Simulation summary

* tetragonal KBa2IrO4 [I4/mmm]: r2SCAN shifted to the HSE06 gap refractive index at long wavelengths 2.06, electronic permittivity 4.26, refractive index at 589 nm 2.17, birefringence at long wavelengths 0.169, birefringence at 589 nm 0.203, onset of direct absorption at 1 per μm 2.30 eV